DFT results

Formula & System & Method & Remark & Ge···Ge separation between the attacked centre and the departing atom [angstrom] & Ge···O separation of the attacked centre and the guest molecule's O [angstrom] & Internuclear distance r from the transferred H to the O of the attacking molecule [angstrom] & Distance between the leaving Ge and the transferred H [angstrom] \\
\hline
GeSe with an amorphous structure & reaction Ge-Ge + H2O → Ge-OH + H-Ge of one molecule with one Ge-Ge bond, at one 2.65 Å bond picked for a low transition state, with the attacked Ge bonded to 2 Se and 2 Ge, and the leaving Ge to 2 Se and 2 Ge at angles of 99°, 108° and 140° to the bond, in the product & r2SCAN+rVV10 & a learned potential made the glass & 4.27 & 1.83 & 1.61 & 1.55 \\